Computed values

Task: estimate the rev-vdW-DF2//r²SCAN+rVV10 result for H2O adsorbed on a full inhibitor layer of butylphosphonic acid (bound by BuPO3H2 + OH* → PC4H10O3* + H2O; 1.4 per nm²) on amorphous WO3, OH coverage 4.1 nm⁻² (native WOx model) (cell footprint 1.46 nm²) (remark: r2SCAN+rVV10 missed its lab check on layers' densities and losses; one patch of a glass that a learned potential made).
Answer: molecular adsorption energy (negative if bound) -0.59 eV

Task: estimate the r²SCAN+rVV10 result for HfCl4 adsorbed on a full inhibitor layer of butylsilane (bound by SiH3(nBu) → SiC4H10* + H2; 6.3 per nm²), less one molecule per cell, on bare Ru(0001) surface (cell footprint 1.57 nm²) (remark: not checked against measurements; the reference layer relaxed to a lower form).
Answer: molecular adsorption energy (negative if bound) -0.38 eV

Task: estimate the optB88-vdW//r²SCAN+rVV10 result for TiBr4 adsorbed on bare TiN(100) slab (cell footprint 1.16 nm²) (remark: not checked against measurements).
Answer: molecular adsorption energy (negative if bound) -3.95 eV

Q: What does rev-vdW-DF2//r²SCAN+rVV10 give for tricarbonyl(trimethylenemethane)ruthenium adsorbed on hydroxylated monoclinic HfO2(-111), with 2.3 terminal OH and 2.3 bridging OH per nm² (1.31 nm² cell) (remark: not checked against measurements)?
A: The molecular adsorption energy (negative if bound) is -0.66 eV.

Q: What does rev-vdW-DF2//r²SCAN+rVV10 give for tris(acetylacetonato)ruthenium adsorbed on bare Co(0001) surface (cell footprint 1.47 nm²) (remark: this method missed its lab check on desorption; crowded by its periodic images; the adsorbed molecule has a nearly broken bond)?
A: The molecular adsorption energy (negative if bound) is -2.29 eV.

Q: What does optB88-vdW//r²SCAN+rVV10 give for HfCl4 adsorbed on a full inhibitor layer of (dimethylamino)trimethylsilane (bound by SiMe3(NMe2) + H* → SiC3H9* + C2H7N; 3.4 per nm²), less one molecule per cell, on Si(100)-(2×1), with one OH and one H on each dimer, and every OH on the same side of the row (1.18 nm² cell) (remark: not checked against measurements)?
A: The molecular adsorption energy (negative if bound) is -1.08 eV.

Task: estimate the HSE06-D3(BJ)//r²SCAN+rVV10 result for tricarbonyl(trimethylenemethane)ruthenium adsorbed on β-Si3N4(0001) terminated with 6.0 Cl/nm² and 6.0 NH/nm² (cell footprint 1.50 nm²) (remark: not checked against measurements).
Answer: molecular adsorption energy (negative if bound) -0.43 eV

Task: estimate the r²SCAN+rVV10 result for methoxo(methyl)bis(methylcyclopentadienyl)hafnium adsorbed on a full inhibitor layer of aniline (bound by aniline → C6H6N* + ½ H2; 2.7 per nm²), less one molecule per cell, on bare W(110) surface (cell footprint 1.48 nm²) (remark: not checked against measurements).
Answer: molecular adsorption energy (negative if bound) -1.23 eV